Relaxed structures from a DFT study of interstitial N in InAl3As4 (P-43m)

They can include metastable forms and reference structures, such as a clean host or a free molecule. Learned potentials proposed many of the starting structures, and made any amorphous part.

A periodic cell (Al18As24In6N, charge -1), relaxed in r2SCAN with forces of up to 0.28 eV/Å left:
49
Lattice="-5.7807 -5.7807 5.7807 -5.7807 5.7807 5.7807 -5.7807 0 -11.5614" pbc="T T T"
As -7.283 -1.477 -10.02
Al -8.684 0.023 -8.638
As -10.053 -1.507 -7.277
As -7.27 1.508 -7.259
Al -8.629 -2.872 -5.794
In -11.563 -0.006 -5.775
In -5.768 -0.021 -5.755
Al -8.656 2.911 -5.765
As -10.055 -4.258 -4.348
As -10.013 1.472 -4.277
As -7.155 -1.628 -4.236
Al -11.551 -2.925 -2.926
Al -8.593 -0.058 -2.921
Al -11.527 2.893 -2.918
Al -2.955 0.007 -2.831
As -10.039 -1.563 -1.581
As -13.11 1.532 -1.602
As -7.231 1.525 -1.587
As -10.054 4.367 -1.6
As -15.834 -1.498 -1.502
As -7.38 -4.241 -1.395
As -4.332 -1.408 -1.36
In -11.641 -0.05 -0.193
Al -8.612 2.998 -0.185
Al -8.691 -2.813 0.095
In -5.904 0.04 0.125
As -9.708 1.191 0.898
As -10.06 -4.266 1.517
As -13.05 -1.446 1.499
As -4.304 1.53 1.562
As -7.371 4.257 1.558
As -7.396 -1.419 1.685
N -10.195 1.559 2.695
Al -11.528 -2.86 2.866
Al -5.819 -2.877 2.887
Al -14.443 0.098 2.859
Al -5.817 2.902 2.932
Al -8.944 0.264 3.069
Al -11.453 2.763 3.128
As -7.311 -4.275 4.294
As -10.103 -1.516 4.347
As -7.284 1.551 4.362
Al -8.704 -2.902 5.807
In -11.654 -0.024 5.817
Al -8.692 2.941 5.827
In -5.799 5.772 5.766
As -7.295 -1.515 7.291
As -10.112 1.511 7.277
Al -8.713 0.01 8.628

A periodic cell (Al18As24In6N, charge +1), relaxed in r2SCAN with forces of up to 0.27 eV/Å left:
49
Lattice="-5.7807 -5.7807 5.7807 -5.7807 5.7807 5.7807 -5.7807 0 -11.5614" pbc="T T T"
As -7.278 -1.495 -10.058
As -7.272 1.511 -7.214
Al -8.543 -2.574 -6.025
In -11.543 -0.017 -5.792
In -5.816 -0.018 -5.695
Al -8.667 2.921 -5.734
As -10.049 -4.283 -5.138
As -12.869 -1.658 -4.261
As -10.066 1.503 -4.274
As -7.345 -1.507 -4.196
N -10.146 -4.367 -3.337
Al -14.357 -0.088 -2.972
Al -2.938 0.01 -2.92
Al -11.552 2.897 -2.893
Al -8.711 0.04 -2.834
Al -11.319 -3.051 -2.701
As -4.282 -1.526 -1.524
As -13.071 1.472 -1.525
As -7.305 1.53 -1.483
As -7.319 -4.26 -1.434
As -10.05 -1.441 -1.396
As -10.127 4.22 -1.403
In -5.786 -0.024 -0.045
Al -8.661 -2.846 0.07
In -11.623 0.005 0.093
Al -8.691 2.865 0.051
As -4.258 1.52 1.382
As -10.114 -4.216 1.531
As -7.251 -1.486 1.536
As -7.303 4.275 1.514
As -13.249 -1.363 1.605
As -10.072 1.491 1.55
Al -5.707 -2.902 2.825
Al -2.838 0.14 2.795
Al -5.784 2.811 2.798
Al -11.641 -2.81 2.917
Al -8.661 0.004 2.913
Al -11.59 2.851 2.917
Al -14.721 0.14 3.101
As -4.26 -1.353 4.1
As -4.189 4.124 4.108
As -7.26 -4.258 4.202
As -10.034 -1.498 4.278
As -7.264 1.503 4.278
In -5.889 5.462 5.465
Al -8.608 -2.875 5.754
In -11.567 -0.03 5.78
Al -8.668 2.883 5.764
As -10 1.445 7.255

A periodic cell (Al18As24In6N, charge +2, atomic moments summing to 0.6 μB), relaxed in r2SCAN:
49
Lattice="-5.7807 -5.7807 5.7807 -5.7807 5.7807 5.7807 -5.7807 0 -11.5614" pbc="T T T"
As -7.282 -1.497 -10.053
As -7.252 1.505 -7.357
Al -8.581 -2.69 -5.858
Al -8.683 2.829 -5.864
In -5.688 0.122 -5.828
As -7.25 -1.346 -4.316
As -10.069 1.529 -4.304
As -9.915 -3.967 -4.121
Al -5.702 -2.68 -2.986
N -8.687 -4.669 -2.864
Al -8.673 0.087 -2.893
Al -11.646 2.813 -2.919
Al -5.703 2.819 -2.869
Al -11.646 -2.675 -2.802
Al -2.787 0.033 -2.829
As -7.429 -3.963 -1.646
As -15.835 -1.475 -1.494
As -10.087 -1.354 -1.47
As -4.252 -1.423 -1.481
As -13.189 1.508 -1.526
As -7.271 1.526 -1.483
As -10.189 4.064 -1.384
In -11.642 0.129 0.024
In -5.763 0.052 0.037
Al -8.755 -2.685 0.084
In -17.209 0.017 0.148
Al -8.65 2.826 0.079
As -12.932 -1.696 1.377
As -9.943 -4.274 1.519
As -7.27 -1.44 1.549
As -4.265 1.56 1.531
As -7.29 4.311 1.489
As -10.089 1.51 1.568
Al -2.885 0.018 2.849
Al -5.785 -2.879 2.893
Al -14.465 -0.7 2.879
Al -8.685 0.023 2.934
Al -5.787 2.937 2.892
As -4.293 -1.452 4.239
As -10.066 -1.497 4.275
As -7.303 1.557 4.257
As -7.191 -4.248 4.387
In -11.698 0.026 5.63
In -5.794 0.053 5.74
Al -8.671 -2.859 5.807
Al -8.677 2.92 5.759
As -10.159 1.539 7.18
As -7.314 -1.413 7.26
Al -8.784 0.033 8.609

A periodic cell (Al36As48In12N, charge -3), relaxed in r2SCAN:
97
Lattice="5.7807 11.5614 5.7807 5.7807 5.7807 -11.5614 -5.7807 11.5614 -5.7807" pbc="T T T"
As 1.292 18.871 -15.801
Al 0.068 14.486 -14.408
As 1.649 15.928 -13.203
As 4.29 13.029 -13.038
As 4.282 24.656 -13.026
As 4.235 18.88 -12.852
In 0.078 17.297 -11.654
Al 2.91 8.68 -11.555
In 0.016 11.588 -11.555
Al 2.866 14.482 -11.63
Al -2.877 14.466 -11.537
In 5.785 17.342 -11.513
Al 2.851 20.259 -11.465
As 4.261 10.102 -10.065
As 1.547 13.089 -10.074
As 7.254 13.086 -10.068
As 4.251 15.824 -10.053
As -1.472 15.879 -10.091
As 7.254 24.589 -10.065
As 1.462 18.83 -10.023
As 4.278 21.657 -10.027
Al 2.852 11.54 -8.656
Al 0.007 14.457 -8.73
Al 5.766 14.458 -8.688
Al 2.871 17.325 -8.667
Al 5.785 20.238 -8.675
Al 2.901 5.783 -8.647
Al 0.033 8.691 -8.641
Al 5.693 8.701 -8.639
Al 8.648 11.635 -8.643
Al 2.9 23.141 -8.641
As -1.484 13.059 -7.445
As 7.281 10.062 -7.277
As 4.282 13.064 -7.316
As 1.491 15.831 -7.271
As 7.286 15.838 -7.287
As 4.273 18.844 -7.302
As 1.501 21.612 -7.28
As 7.289 21.621 -7.282
As 4.282 24.661 -7.278
As 4.245 7.293 -7.236
As 1.449 10.109 -7.224
In -0.013 5.803 -5.762
Al 2.846 8.689 -5.778
In 5.77 11.563 -5.784
Al 2.94 14.451 -5.792
In 11.514 17.334 -5.786
In 0.012 17.41 -5.792
In 5.803 17.367 -5.777
Al 2.907 20.228 -5.778
Al 8.672 14.461 -5.75
In -0.136 11.703 -5.64
Al -2.529 14.083 -5.391
As 1.533 7.263 -4.251
As -1.482 9.89 -4.299
As 4.285 10.043 -4.276
N -1.468 13.009 -4.304
As 1.668 13.06 -4.29
As 7.278 13.065 -4.26
As 4.301 15.853 -4.288
As -1.519 16.048 -4.258
As 1.541 18.861 -4.254
As 7.309 18.86 -4.263
As 4.302 21.603 -4.297
As 10.052 15.82 -4.244
Al -2.544 11.921 -3.236
Al -0.383 14.089 -3.244
Al 2.862 5.708 -2.858
Al -2.878 5.782 -2.898
Al -0.001 8.609 -2.884
Al 5.756 8.656 -2.878
Al 2.93 11.555 -2.886
Al 5.78 14.459 -2.879
Al 2.857 17.271 -2.853
Al 0.012 20.239 -2.874
Al 2.903 23.108 -2.926
Al 0.065 2.951 -2.847
As 1.407 15.703 -1.641
As 4.233 7.297 -1.518
As 1.488 10.068 -1.51
As 4.276 13.082 -1.489
As 7.281 15.844 -1.485
As 4.27 18.825 -1.547
As 1.518 21.623 -1.487
As 1.654 4.141 -1.404
In 0.078 5.701 -0.056
In 0.049 17.264 -0.07
Al 2.871 8.682 0.002
In 5.784 11.578 0.006
Al 2.852 14.516 -0.045
Al 2.894 20.165 0
As 4.278 10.06 1.507
As 1.533 13.086 1.509
As 7.284 13.073 1.508
As 4.281 15.824 1.509
Al 2.898 11.577 2.895
As 4.279 13.092 4.249

A periodic cell (Al36As48In12N, charge -1), relaxed in r2SCAN:
97
Lattice="5.7807 11.5614 5.7807 5.7807 5.7807 -11.5614 -5.7807 11.5614 -5.7807" pbc="T T T"
As 1.505 18.836 -15.796
Al 2.874 17.325 -14.415
As 1.506 15.795 -13.048
As 4.258 18.803 -13.011
As 4.277 24.743 -12.983
In 5.786 5.821 -11.551
In 0.025 11.593 -11.553
Al 2.911 14.424 -11.55
In 0.009 17.335 -11.557
Al 2.908 8.684 -11.546
Al -2.887 14.459 -11.545
In 5.774 17.334 -11.523
Al 2.907 20.226 -11.542
As 4.306 10.074 -10.056
As 4.283 21.634 -10.053
As 1.527 13.077 -10.026
As 7.235 13.152 -10.032
As -1.496 15.841 -10.045
As 4.236 15.854 -10.036
As 1.507 18.852 -10.042
Al 5.801 8.682 -8.666
Al 2.9 11.543 -8.659
Al 5.74 14.504 -8.661
Al 8.673 17.36 -8.662
Al 5.786 20.245 -8.667
Al 2.894 23.135 -8.67
Al 5.781 26.005 -8.672
Al 2.897 5.796 -8.636
Al -0.004 14.447 -8.647
Al 2.86 17.339 -8.642
Al 8.599 11.745 -8.532
As 4.289 7.303 -7.273
As 1.517 10.02 -7.281
As 7.306 10.068 -7.262
As -1.498 13.027 -7.327
As 4.261 13.092 -7.292
As 7.27 15.866 -7.271
As 4.263 18.866 -7.292
As 1.502 21.635 -7.294
As 7.294 21.628 -7.276
As 4.271 24.64 -7.282
As 1.473 15.848 -7.232
In -0.017 5.801 -5.765
Al -2.883 8.682 -5.764
Al 2.895 8.652 -5.759
In 0.026 11.567 -5.8
In 5.786 11.598 -5.791
Al 2.881 14.442 -5.754
In 5.772 17.374 -5.769
In 0.058 17.539 -5.834
Al 2.915 20.275 -5.784
Al 8.664 14.527 -5.721
Al -2.624 14.332 -5.56
As -1.853 16.438 -4.551
As -1.494 10.075 -4.272
As 4.301 10.069 -4.309
As 1.597 12.975 -4.272
As 7.287 13.095 -4.259
N -1.281 14.641 -4.341
As 4.274 15.848 -4.275
As 7.301 18.852 -4.263
As 4.305 21.633 -4.287
As 1.513 7.272 -4.244
As 10.069 15.882 -4.241
As 1.561 18.928 -4.247
Al -0.107 14.245 -3.05
Al 0.004 2.926 -2.901
Al -2.877 5.78 -2.894
Al -0.005 8.67 -2.885
Al 5.786 8.705 -2.929
Al 2.934 11.512 -2.88
Al 5.774 14.468 -2.875
Al 2.856 17.323 -2.89
Al 5.78 20.224 -2.889
Al 0.004 20.273 -2.873
Al 2.897 23.111 -2.903
Al 2.869 5.731 -2.837
As 4.254 7.37 -1.58
As 1.37 15.79 -1.639
As 1.574 4.143 -1.461
As -1.477 7.259 -1.491
As 1.497 10.06 -1.49
As 4.26 13.081 -1.51
As 7.28 15.852 -1.482
As 4.249 18.847 -1.514
As 1.51 21.638 -1.484
Al 2.814 14.478 -0.069
In 0.102 5.735 -0.019
Al 2.888 8.687 0.009
In 5.781 11.588 -0.002
In 0.003 17.333 -0.038
As 4.278 10.078 1.506
As 1.509 13.084 1.508
As 7.289 13.069 1.509
As 4.234 15.826 1.461
As 1.505 18.837 1.498
As 4.273 13.091 4.267

A periodic cell (Al36As48In12N, charge +1), relaxed in r2SCAN with forces of up to 0.16 eV/Å left:
97
Lattice="5.7807 11.5614 5.7807 5.7807 5.7807 -11.5614 -5.7807 11.5614 -5.7807" pbc="T T T"
N 2.859 18.435 -14.398
As 1.384 15.604 -12.955
Al 2.905 8.656 -11.556
Al -2.885 14.451 -11.552
In 0.016 17.372 -11.575
Al 2.906 14.339 -11.5
Al 2.814 20.364 -11.504
As 4.263 10.078 -10.071
As -1.478 15.838 -10.074
As 4.25 15.859 -10.1
As 1.505 18.87 -10.061
As 1.496 13.016 -10.013
As 4.284 21.649 -10.036
Al 2.9 5.779 -8.663
Al 0.012 8.663 -8.675
Al -2.869 11.564 -8.671
Al 0.018 14.464 -8.681
Al 5.781 14.497 -8.694
Al 2.888 17.354 -8.681
Al 5.776 20.225 -8.681
Al 2.851 23.114 -8.667
Al 5.713 25.892 -8.687
Al 5.732 8.792 -8.602
Al 2.887 11.541 -8.644
As 4.282 7.303 -7.294
As 1.499 10.045 -7.269
As 7.254 10.167 -7.261
As -1.493 13.088 -7.296
As 4.25 13.121 -7.327
As 1.49 15.874 -7.293
As 7.284 15.862 -7.291
As 4.264 18.862 -7.298
As 1.488 21.612 -7.286
As 7.292 21.588 -7.287
As 4.227 24.578 -7.27
Al 2.897 8.672 -5.773
In 0.006 11.595 -5.785
In 5.746 11.667 -5.767
Al 2.88 14.478 -5.807
Al 8.683 14.49 -5.786
Al -2.798 14.567 -5.836
In 5.779 17.364 -5.786
In 0.023 17.453 -5.821
Al 2.897 20.249 -5.782
In 5.786 23.103 -5.786
In -5.637 11.585 -5.64
As -1.384 9.844 -4.405
As 1.555 7.237 -4.29
As 4.276 10.09 -4.3
As 1.511 13.089 -4.286
As 7.305 13.113 -4.266
As 4.281 15.833 -4.304
As 10.092 15.847 -4.254
As -1.47 15.952 -4.314
As 7.303 18.845 -4.27
As 1.521 18.893 -4.258
As 4.288 21.615 -4.272
As -4.124 13.362 -4.135
Al 0.06 14.577 -2.979
Al 0.015 2.875 -2.885
Al 2.926 5.761 -2.899
Al 0.069 8.567 -2.886
Al 5.763 8.698 -2.907
Al -2.901 10.877 -2.901
Al 2.885 11.568 -2.903
Al 5.781 14.469 -2.891
Al 2.898 17.33 -2.932
Al 0.003 20.276 -2.882
As -1.637 13.385 -1.641
As 4.292 18.797 -1.556
As 1.504 4.29 -1.522
As -1.501 7.254 -1.515
As 4.242 7.344 -1.538
As 1.47 10.079 -1.533
As 4.267 13.077 -1.526
As 7.3 15.831 -1.504
As 1.525 15.863 -1.503
As -1.504 18.889 -1.513
As 1.534 21.638 -1.476
In -0.142 11.598 -0.148
Al 2.884 20.123 -0.071
In 0.027 5.788 0.012
Al 2.877 8.717 -0.003
In 5.782 11.585 -0.011
Al 2.885 14.44 -0.012
In -0.018 17.349 -0.026
In 5.784 17.32 -0.002
As 1.442 13.053 1.438
As 1.508 7.329 1.502
As 4.28 10.086 1.499
As 7.3 13.063 1.513
As 4.28 15.808 1.501
As 1.511 18.809 1.499
Al 2.892 5.835 2.887
Al 2.891 11.574 2.887
Al 2.894 17.3 2.888
As 4.343 13.05 4.332

A periodic cell (Al36As48In12N, charge -2, atomic moments summing to 0.6 μB), relaxed in r2SCAN with forces of up to 0.17 eV/Å left:
97
Lattice="5.7807 11.5614 5.7807 5.7807 5.7807 -11.5614 -5.7807 11.5614 -5.7807" pbc="T T T"
As 1.323 18.885 -15.794
Al 0.068 14.486 -14.422
As 1.645 15.923 -13.206
As 4.282 24.664 -13.029
As 4.238 18.892 -12.88
Al 2.904 8.685 -11.552
In 0.014 11.585 -11.562
Al 2.873 14.489 -11.629
In 0.081 17.304 -11.647
Al -2.874 14.462 -11.544
In 5.789 17.351 -11.522
Al 2.857 20.272 -11.473
As 4.257 10.105 -10.058
As 1.534 13.099 -10.081
As 7.259 13.095 -10.055
As 4.261 15.832 -10.057
As -1.475 15.874 -10.089
As 7.269 24.594 -10.071
As 1.477 18.842 -10.026
As 4.286 21.659 -10.029
Al 2.865 11.575 -8.667
Al 0.016 14.468 -8.721
Al 5.772 14.471 -8.679
Al 2.884 17.336 -8.671
Al 5.787 20.241 -8.673
Al 2.9 5.789 -8.649
Al 0.014 8.678 -8.648
Al 5.703 8.713 -8.635
Al 8.648 11.64 -8.634
Al 2.908 23.141 -8.643
As -1.484 13.059 -7.424
As 7.283 10.069 -7.275
As 4.283 13.079 -7.304
As 1.497 15.841 -7.272
As 7.294 15.846 -7.281
As 4.278 18.849 -7.299
As 1.504 21.621 -7.278
As 7.293 21.627 -7.286
As 4.29 24.663 -7.283
As 4.251 7.297 -7.244
As 1.482 10.087 -7.25
In -0.011 5.801 -5.765
Al 2.861 8.673 -5.757
In 5.775 11.576 -5.775
Al 2.935 14.465 -5.791
In 11.53 17.341 -5.779
In 0.011 17.405 -5.785
In 5.799 17.368 -5.775
Al 2.906 20.23 -5.782
In -0.077 11.652 -5.697
Al 8.677 14.466 -5.748
Al -2.556 14.13 -5.447
As -1.474 9.923 -4.301
As 4.288 10.05 -4.275
N -1.474 13.044 -4.297
As 1.647 13.055 -4.289
As 7.288 13.069 -4.256
As 4.301 15.855 -4.28
As 1.541 18.862 -4.255
As 7.306 18.861 -4.262
As 4.304 21.605 -4.298
As 1.529 7.257 -4.242
As 10.056 15.834 -4.246
As -1.522 16.036 -4.247
Al -2.56 11.887 -3.214
Al -0.325 14.13 -3.215
Al -2.87 5.782 -2.903
Al 0.012 8.621 -2.879
Al 5.768 8.664 -2.879
Al 2.93 11.547 -2.877
Al 5.786 14.459 -2.879
Al 2.85 17.271 -2.855
Al 0.012 20.238 -2.877
Al 2.902 23.1 -2.927
Al 0.058 2.938 -2.847
Al 2.874 5.711 -2.847
As 1.409 15.706 -1.629
As -1.489 7.259 -1.487
As 4.246 7.304 -1.516
As 1.495 10.066 -1.504
As 4.278 13.083 -1.493
As 7.284 15.847 -1.487
As 4.261 18.824 -1.54
As 1.519 21.627 -1.49
As 1.644 4.142 -1.406
In 0.047 17.274 -0.071
In 0.077 5.715 -0.045
Al 2.881 8.678 0.01
In 5.784 11.58 0.01
Al 2.855 14.504 -0.04
Al 2.892 20.179 -0.007
As 4.284 10.06 1.509
As 1.532 13.086 1.515
As 7.292 13.074 1.512
As 4.286 15.823 1.504
Al 2.904 11.576 2.896
As 4.278 13.09 4.264

A periodic cell (Al36As48In12N, atomic moments summing to 0.5 μB), relaxed in r2SCAN:
97
Lattice="5.7807 11.5614 5.7807 5.7807 5.7807 -11.5614 -5.7807 11.5614 -5.7807" pbc="T T T"
As 1.487 18.777 -15.791
Al 2.862 17.268 -14.411
As 1.49 15.76 -13.045
As 4.235 18.789 -13.043
As 4.266 24.728 -12.996
Al 2.892 8.662 -11.553
In 0.024 11.574 -11.569
Al -2.89 14.44 -11.553
Al 2.909 14.404 -11.555
In 0.011 17.315 -11.561
In 5.78 17.338 -11.551
Al 2.901 20.222 -11.555
As 4.295 10.043 -10.062
As 7.205 13.169 -10.051
As -1.498 15.82 -10.05
As 4.235 15.86 -10.067
As 1.496 18.851 -10.061
As 4.281 21.62 -10.067
As 1.526 13.049 -10.037
Al 5.784 8.652 -8.672
Al 2.895 11.519 -8.667
Al -0.006 14.421 -8.671
Al 5.718 14.516 -8.657
Al 2.862 17.338 -8.673
Al 8.672 17.361 -8.666
Al 5.776 20.227 -8.675
Al 2.891 23.116 -8.678
Al 5.776 25.969 -8.681
Al 2.89 5.773 -8.641
Al 8.492 11.785 -8.5
As 4.286 7.273 -7.272
As 1.525 9.982 -7.295
As 7.283 10.046 -7.278
As -1.476 12.976 -7.333
As 4.248 13.073 -7.299
As 1.493 15.813 -7.276
As 7.271 15.862 -7.28
As 4.258 18.845 -7.301
As 1.5 21.637 -7.285
As 7.286 21.603 -7.286
As 4.265 24.617 -7.287
In 0.171 17.6 -5.963
Al 2.896 8.625 -5.758
In 0.033 11.491 -5.809
In 5.777 11.59 -5.797
Al 2.883 14.431 -5.759
In 11.55 17.332 -5.777
In 5.762 17.358 -5.774
Al 2.932 20.275 -5.795
Al 8.646 14.511 -5.726
Al -2.655 14.216 -5.587
N -1.383 14.769 -4.38
As -1.503 10.03 -4.273
As 4.281 10.071 -4.318
As 1.548 12.977 -4.297
As 7.278 13.072 -4.263
As 4.269 15.832 -4.276
As -1.569 16.588 -4.344
As 7.295 18.829 -4.269
As 1.573 18.934 -4.252
As 4.318 21.618 -4.289
As 1.515 7.24 -4.242
As 10.06 15.848 -4.24
Al -0.175 14.237 -3.103
Al 0.001 8.641 -2.886
Al 5.79 8.724 -2.94
Al 2.909 11.521 -2.888
Al 5.77 14.45 -2.88
Al 2.846 17.297 -2.894
Al 5.774 20.189 -2.893
Al -0.007 20.264 -2.885
Al 2.895 23.075 -2.91
Al 0.065 2.905 -2.831
Al 2.904 5.727 -2.843
As 1.353 15.755 -1.657
As 4.251 7.384 -1.587
As -1.483 7.238 -1.501
As 1.491 10.053 -1.505
As 4.249 13.071 -1.513
As 7.279 15.827 -1.49
As 4.247 18.811 -1.514
As 1.507 21.61 -1.491
As 1.67 4.179 -1.352
Al 2.83 14.471 -0.054
In -0.004 17.313 -0.053
In 0.061 5.739 0
Al 2.885 8.703 0.007
In 5.775 11.594 0.002
In 5.769 17.334 0.013
Al 2.889 20.205 0.006
As 4.276 10.078 1.505
As 1.505 13.076 1.498
As 7.299 13.063 1.526
As 4.281 15.8 1.503
As 1.503 18.803 1.489
Al 2.902 17.31 2.883
As 4.288 13.079 4.278

A periodic cell (Al36As48In12N, charge -1), relaxed in r2SCAN with forces of up to 0.21 eV/Å left:
97
Lattice="5.7807 11.5614 5.7807 5.7807 5.7807 -11.5614 -5.7807 11.5614 -5.7807" pbc="T T T"
As 1.513 18.857 -15.821
As 1.5 15.842 -13.068
As 4.283 18.85 -13.053
In 0.021 11.57 -11.551
In 5.774 11.575 -11.564
Al 2.899 14.425 -11.595
In -0.017 17.357 -11.574
In 5.812 17.421 -11.458
Al 2.902 20.23 -11.545
As 4.274 10.057 -10.06
As -1.514 15.84 -10.066
As 4.278 15.778 -10.106
As 1.488 18.85 -10.05
As 4.267 21.629 -10.064
As 1.513 13.094 -10.048
As 7.258 19.005 -9.983
Al 2.746 17.168 -8.751
Al 5.782 8.681 -8.667
Al 2.888 11.566 -8.678
Al -0.046 14.419 -8.671
Al 5.79 14.44 -8.674
Al 2.867 23.124 -8.7
Al 5.775 26.016 -8.674
Al -2.919 11.614 -8.621
Al 5.58 20.354 -8.396
As 4.547 18.267 -7.656
As 4.253 7.291 -7.315
As 1.502 10.061 -7.295
As 7.29 10.055 -7.274
As -1.541 13.092 -7.253
As 4.272 13.067 -7.29
As 1.418 15.763 -7.263
As 7.375 15.768 -7.318
As 1.457 21.67 -7.3
As 7.337 21.684 -7.287
As 4.269 24.621 -7.299
N 4.411 20.055 -7
Al 3.064 20.452 -5.886
In 0.01 5.816 -5.794
Al -2.892 8.68 -5.791
Al 2.896 8.685 -5.789
In -0.004 11.571 -5.788
In 5.789 11.574 -5.774
Al 2.881 14.435 -5.775
Al 8.747 14.42 -5.823
Al -2.892 14.483 -5.754
In 0.034 17.389 -5.767
Al 8.661 20.252 -5.803
In 5.847 17.173 -5.749
As 1.647 18.925 -4.4
As 1.522 7.311 -4.27
As -1.501 10.06 -4.28
As 4.277 10.061 -4.28
As 1.506 13.055 -4.261
As 7.308 13.103 -4.303
As -1.481 15.857 -4.271
As 10.065 15.85 -4.292
As 7.247 18.858 -4.32
As 4.253 15.801 -4.238
As 4.272 21.745 -4.191
Al 0.065 20.223 -2.964
Al -0.006 2.911 -2.9
Al -2.864 5.796 -2.916
Al 2.891 5.783 -2.886
Al 0.021 8.702 -2.879
Al 5.773 8.683 -2.879
Al -2.877 11.563 -2.879
Al 2.894 11.551 -2.873
Al 5.787 14.439 -2.889
Al 0.006 14.456 -2.877
Al -2.871 17.335 -2.878
Al 2.89 17.374 -2.922
Al 8.645 17.354 -2.93
Al 5.761 20.266 -2.918
As -1.429 18.83 -1.552
As 1.5 4.285 -1.501
As -1.489 7.294 -1.542
As 4.266 7.296 -1.504
As 1.49 10.093 -1.463
As 4.284 13.067 -1.517
As 1.532 15.847 -1.525
As 7.283 15.852 -1.517
As 4.276 18.872 -1.527
As 1.492 21.622 -1.51
In -0.002 0.025 -0.014
Al 2.888 8.681 0.006
In 5.754 11.576 0.014
Al 2.9 14.441 -0.003
Al 8.671 14.455 -0.018
In 0.019 17.315 -0.001
As 1.519 7.274 1.512
As 4.266 10.062 1.516
As 7.28 13.091 1.504
As 4.293 15.86 1.476
As 1.508 18.86 1.497
Al 2.853 11.609 2.851
As 4.267 13.084 4.257

A periodic cell (Al36As48In12N, charge +1), relaxed in r2SCAN with forces of up to 0.16 eV/Å left:
97
Lattice="5.7807 11.5614 5.7807 5.7807 5.7807 -11.5614 -5.7807 11.5614 -5.7807" pbc="T T T"
As 1.494 18.857 -15.83
Al 2.892 11.563 -14.44
Al 0.014 14.381 -14.379
Al 2.871 17.342 -14.442
As 1.51 15.821 -13.051
As 4.243 18.851 -13.062
As 4.238 24.643 -13.057
Al 3.01 8.715 -11.627
Al 2.896 14.441 -11.553
In 5.767 17.368 -11.556
In 5.739 23.139 -11.553
In 5.719 5.832 -11.527
Al -2.884 14.465 -11.546
In 0.034 17.349 -11.546
Al 2.883 20.24 -11.542
In -0.006 11.428 -11.397
As 4.334 10.091 -10.073
As -1.491 15.85 -10.061
As 4.281 15.84 -10.053
As 1.513 13.054 -10.025
As 1.517 18.854 -10.028
As 7.277 18.874 -10.042
As 4.264 21.625 -10.036
As 7.273 24.606 -10.034
Al 0.668 8.653 -8.69
Al 5.804 8.696 -8.658
Al 3.011 11.632 -8.68
Al 8.657 11.565 -8.665
Al 0.001 14.459 -8.667
Al 5.815 14.5 -8.658
Al 2.894 17.331 -8.661
Al 8.658 17.365 -8.662
Al 5.769 20.24 -8.654
Al 3.012 5.702 -8.634
Al -2.999 11.619 -8.58
Al 2.887 23.118 -8.64
As 4.315 7.295 -7.276
As 7.285 10.078 -7.258
As -1.519 13.088 -7.283
As 4.325 13.132 -7.264
As 1.492 15.846 -7.277
As 4.254 18.863 -7.27
As 1.462 21.644 -7.284
As 7.279 21.612 -7.256
As 1.698 10.18 -7.192
As 7.285 15.886 -7.243
As 4.282 24.547 -7.181
In -0.025 5.955 -5.929
In -0.019 11.586 -5.78
In 5.8 11.596 -5.755
Al -2.916 14.463 -5.779
Al 2.885 14.47 -5.774
Al 8.66 14.465 -5.756
In -0.082 17.329 -5.822
Al 2.761 20.175 -5.825
Al 2.993 8.681 -5.725
Al -3.007 8.766 -5.714
In 5.754 17.389 -5.74
As 7.56 18.732 -4.389
As 1.503 7.326 -4.307
As -1.513 10.078 -4.276
As 1.502 13.078 -4.273
As -1.537 15.834 -4.276
As 4.263 15.858 -4.26
As 1.4 18.827 -4.296
As 4.311 10.096 -4.235
As 7.297 13.09 -4.233
As 10.116 15.765 -4.248
As 4 21.482 -4.136
Al 0.012 2.968 -2.962
N 4.675 20.062 -3.042
Al 2.875 5.786 -2.922
Al -0.001 8.689 -2.896
Al 5.779 8.674 -2.881
Al 2.878 11.574 -2.875
Al -0.038 14.436 -2.896
Al 5.773 14.472 -2.874
Al 2.744 17.277 -2.947
Al -0.054 20.241 -2.886
As 3.963 18.982 -1.641
As 1.504 4.296 -1.523
As -1.504 7.301 -1.517
As 4.231 7.309 -1.541
As 1.484 10.075 -1.5
As 4.252 13.1 -1.504
As 1.434 15.817 -1.486
As 7.282 15.868 -1.5
As 1.401 21.655 -1.47
In 0.036 5.827 -0.016
Al 2.878 8.69 -0.006
In 5.743 11.587 0.007
Al 2.872 14.476 0.002
As 4.282 15.944 1.412
As 1.518 7.318 1.518
As 4.246 10.078 1.507
As 7.275 13.091 1.488
As 4.316 13.116 4.196

A periodic cell (Al18As24In6N, charge +1), relaxed in r2SCAN with forces of up to 0.31 eV/Å left:
49
Lattice="-5.7807 -5.7807 5.7807 -5.7807 5.7807 5.7807 -5.7807 0 -11.5614" pbc="T T T"
Al -8.682 -0.076 -8.654
As -7.318 1.563 -7.38
As -9.886 -1.624 -7.136
In -5.577 0.214 -6.037
Al -8.668 2.89 -5.789
Al -8.441 -3.159 -5.612
N -7.21 -2.534 -4.351
As -10.072 -4.407 -4.262
As -7.266 -0.732 -4.294
As -10.104 1.531 -4.307
Al -11.531 -2.909 -2.973
Al -2.929 -0.068 -2.87
Al -11.665 2.854 -2.927
Al -5.791 2.894 -2.871
Al -8.842 0.209 -2.665
As -4.444 -1.621 -1.666
As -13.044 1.366 -1.557
As -9.997 -1.604 -1.526
As -10.095 4.148 -1.505
As -7.264 1.565 -1.399
Al -8.583 -2.915 0.036
In -11.526 -0.108 -0.042
In -5.758 -0.077 -0.017
Al -8.707 2.868 0.099
As -10.019 -4.245 1.544
As -13.062 -1.544 1.501
As -10.044 1.368 1.504
As -4.284 1.429 1.516
As -7.299 4.243 1.544
As -7.213 -1.555 1.563
Al -11.781 2.619 2.701
Al -14.484 -0.111 2.921
Al -8.647 -0.083 2.918
Al -5.801 2.817 2.887
Al -5.702 -2.954 2.977
As -4.286 4.214 4.243
As -7.301 -4.342 4.281
As -10.041 -1.565 4.31
As -13.11 1.372 4.325
As -7.289 1.444 4.281
In -5.746 -0.07 5.744
Al -8.766 2.836 5.7
Al -8.664 -2.972 5.796
In -11.552 -0.076 5.814
In -5.798 5.699 5.752
As -7.272 -1.547 7.245
As -7.357 4.23 7.226
As -10.056 1.458 7.288
Al -8.679 -0.082 8.629
